crystal, case, functional, remark, "ETS(covered) − ETS(clean), both relative to the gas phase [eV]"
RuOF4(ads) → RuF4(ads) + O(ads) on Ru(0001) at a Zn precoverage of 15.7 nm⁻², simulation cell of 1.02 nm² in the surface plane, RPBE//rev-vdW-DF2, "the barrier may be far too high, as the path may not begin at the reactant's lowest pose; it binds differently on the clean surface", 2.24
reaction Mo((CH3)3CN)2(N(CH3)2)2* + O* → Mo((CH3)3CN)2(CH3NCH2)(N(CH3)2)* + OH* on Mo(321) precovered with 7.8 O per nm², simulation cell of 1.67 nm² in the surface plane, r2SCAN+rVV10//rev-vdW-DF2, "the same calculation in rev-vdW-DF2 missed its lab check on clean surfaces' barriers; the layer rearranges into a higher form than its reference, and a lower one may exist; the clean surface's cell may differ in width; the clean surface's value is doubtful", 3.42